Simulation summary

PBEsol gives cubic La3YSe4 in Pm-3m a crystal density of 6.483 g/cc, a ⟨dNN⟩ of 2.974 angstrom, a lattice parameter a of 5.948 angstrom, a mean bond length at the La site for 6-fold coordination of 2.974 angstrom and a mean bond length at the Y site for 6-fold coordination of 2.974 angstrom.